Simulation summary

## Cd2STe (space group P3m1), Sb substituting for S, under +3% of biaxial strain in the (0001) plane (on the ordered crystal's own axes), 16.7% Sb
r2SCAN results
remark: doubtful
total spin magnetic moment of the cell: 1 μB

## orthorhombic titanium orthosilicate (space group Pnc2), Ti-site vanadium, substituted fraction x = 1/4
PBE results
total spin magnetic moment of the cell: 1 μB

## zinc-blende aluminum nitride, Al-site Cd, substituted fraction x = 1/27
PBE+D3(BJ) results
total spin magnetic moment of the cell: 1 μB
maximum spin magnetic moment on a single atom: 0.125 μB

## trigonal SnSi5C6 (space group P3m1), C-site N (site 6 of 6), x_N = 16.7%
r2SCAN results
total spin magnetic moment of the cell: 1 μB
maximum spin magnetic moment on a single atom: 0.181 μB

## MgZnO2 (space group P3m1), Cu substituting for Zn (site 2 of 2), 1 in 8
optB88-vdW+U results
total spin magnetic moment of the cell: 0.999 μB
maximum spin magnetic moment on a single atom: 0.549 μB

## tetragonal Sr2ZrTiO6 (space group I4/m), O-site N (6-fold site), substituted fraction x = 1/24
PBEsol results
total spin magnetic moment of the cell: 1 μB
maximum spin magnetic moment on a single atom: 0.450 μB

## tetragonal In2PN (space group P-4m2), neutral vacancy on the In sublattice, 32-atom simulation cell
PBE results
remark: doubtful: the moment doesn't fit the electron count, so bands are partly filled on this k-mesh
total spin magnetic moment of the cell: 0.731 μB
maximum spin magnetic moment on a single atom: 0.153 μB

## triclinic In8O11N (space group P1), distant dopant pair
r2SCAN+rVV10 results
total spin magnetic moment of the cell: 2 μB
maximum spin magnetic moment on a single atom: 0.668 μB

## orthorhombic W3MoSe8 (space group Pmm2), neutral vacancy on the W sublattice (site 1 of 3), 24-atom simulation cell
PBE+D3(BJ) results
remark: doubtful: the moment doesn't fit the electron count, so bands are partly filled on this k-mesh
total spin magnetic moment of the cell: 0.750 μB
maximum spin magnetic moment on a single atom: 0.107 μB

## tetragonal PZT 50/50 (space group P4mm), O-site P (next to 1 Zr), x_P = 16.7%
PBEsol results
remark: doubtful
total spin magnetic moment of the cell: 0.203 μB
maximum spin magnetic moment on a single atom: 0.073 μB

## tetragonal Ba2ZrTiO6 (space group P4mm), O-site N (next to 1 Ti), substituted fraction x = 1/24
PBEsol results
total spin magnetic moment of the cell: 1 μB
maximum spin magnetic moment on a single atom: 0.498 μB

## Zn2SSe (space group R3m), neutral Zn vacancy (next to 3 S and 1 Se), 28-atom cell
PBE results
remark: doubtful: the moment doesn't fit the electron count, so bands are partly filled on this k-mesh
total spin magnetic moment of the cell: 0.522 μB
maximum spin magnetic moment on a single atom: 0.077 μB

## orthorhombic HfZr3O8 (space group Pmm2), Zr-site Y (site 1 of 2), substituted fraction x = 1/6
PBEsol results
remark: doubtful
total spin magnetic moment of the cell: 0.422 μB
maximum spin magnetic moment on a single atom: 0.063 μB

## La3FeO6 (space group R3), N substituting for O (next to 1 Fe), 16.7% N
r2SCAN results
total spin magnetic moment of the cell: 4 μB
maximum spin magnetic moment on a single atom: 2.953 μB

## Cs2Mn3S4 (space group Ibam), Fe substituting for Mn (site 1 of 2), 16.7% Fe
r2SCAN results
remark: not the ground state
total spin magnetic moment of the cell: 29 μB
maximum spin magnetic moment on a single atom: 4.379 μB

## ScInAl2N4 (space group P3m1), neutral Al vacancy (site 2 of 2), 32-atom cell
PBE results
total spin magnetic moment of the cell: 2.992 μB
maximum spin magnetic moment on a single atom: 0.491 μB

## double perovskite strontium nickel tungstate (space group I4/m), O-site F (6-fold site), substituted fraction x = 1/18
PBEsol results
remark: doubtful
total spin magnetic moment of the cell: 5 μB
maximum spin magnetic moment on a single atom: 1.412 μB

## Mg3MnO4 (space group Pm-3m), neutral H interstitial, 32-atom cell
PBEsol results
total spin magnetic moment of the cell: 1 μB
maximum spin magnetic moment on a single atom: 4.236 μB

## rhombohedral BiAlO3, neutral vacancy on the Al sublattice, 40-atom simulation cell
HSE06 results
remark: doubtful: differences from other cells or methods may come from unequal k-meshes, smearings or other settings
total spin magnetic moment of the cell: 1 μB
maximum spin magnetic moment on a single atom: 0.082 μB

## Cd2MgZnTe4 (space group I-4), Cu substituting for Cd (site 2 of 2), 1 in 8
HSE06 results
remark: doubtful
total spin magnetic moment of the cell: 1 μB

## trigonal AlGaP2 (space group P3m1), neutral vacancy on the Ga sublattice (site 2 of 2), 32-atom simulation cell
PBE+D3 results
remark: doubtful: the moment doesn't fit the electron count, so bands are partly filled on this k-mesh
total spin magnetic moment of the cell: 1.111 μB
maximum spin magnetic moment on a single atom: 0.473 μB

## In2GaAl3N6 (space group P3m1), Hg substituting for Al (site 2 of 3), 1 in 9
PBE results
remark: doubtful: the moment doesn't fit the electron count, so bands are partly filled on this k-mesh
total spin magnetic moment of the cell: 0.525 μB
maximum spin magnetic moment on a single atom: 0.072 μB

## monoclinic Ge3Si3N8 (space group C2), N-site O (site 1 of 4), x_O = 6.25%
LDA results
remark: doubtful
total spin magnetic moment of the cell: 1 μB

## monoclinic In2GaAl2Sb5 (space group Cm), neutral vacancy on the Sb sublattice (next to 1 Al and 3 Ga), 30-atom simulation cell
LDA results
remark: doubtful
total spin magnetic moment of the cell: 0.000 μB
maximum spin magnetic moment on a single atom: 0.000 μB

## Al5PAs4 (space group R3m), S substituting for P, 1 in 4
LAK results
remark: doubtful: the moment doesn't fit the electron count, so bands are partly filled on this k-mesh
total spin magnetic moment of the cell: 0.588 μB
maximum spin magnetic moment on a single atom: 0.032 μB

## InGaAlN3 (space group P3m1), neutral Al vacancy (site 1 of 2), 36-atom cell
PBEsol results
remark: doubtful: the moment doesn't fit the electron count, so bands are partly filled on this k-mesh
total spin magnetic moment of the cell: 2.75 μB
maximum spin magnetic moment on a single atom: 0.423 μB

## rhombohedral Pb2HfZrO6 (space group R3m), neutral Hf antisite on the Pb site (site 1 of 2), 30-atom simulation cell
PBEsol results
remark: doubtful: the moment doesn't fit the electron count, so bands are partly filled on this k-mesh
total spin magnetic moment of the cell: 0.756 μB
maximum spin magnetic moment on a single atom: 0.143 μB

## rhombohedral stannum indium sulfide (space group R3m), S-site Sb (next to 2 In and 1 Sn), substituted fraction x = 1/16
r2SCAN results
remark: doubtful: the moment doesn't fit the electron count, so bands are partly filled on this k-mesh
total spin magnetic moment of the cell: 0.704 μB
maximum spin magnetic moment on a single atom: 0.178 μB

## YScGaN3 (space group P3m1), Zn substituting for Ga, 1 in 4
LDA results
remark: doubtful
total spin magnetic moment of the cell: 0.295 μB
maximum spin magnetic moment on a single atom: 0.027 μB

## monoclinic Sn4S5Se2Te (space group Cm), Se-site As, substituted fraction x = 1/4
HSE03 results
remark: doubtful
total spin magnetic moment of the cell: 0.031 μB
maximum spin magnetic moment on a single atom: 0.050 μB

## W4SSe7 (space group P3m1), Ta substituting for W (site 3 of 4), 1 in 12
PBE+D3(BJ) results
remark: doubtful
total spin magnetic moment of the cell: 0.045 μB
maximum spin magnetic moment on a single atom: 0.008 μB

## triclinic silica (space group P1), O-site N (site 1 of 8), substituted fraction x = 1/16
LDA results
total spin magnetic moment of the cell: 1 μB
maximum spin magnetic moment on a single atom: 0.868 μB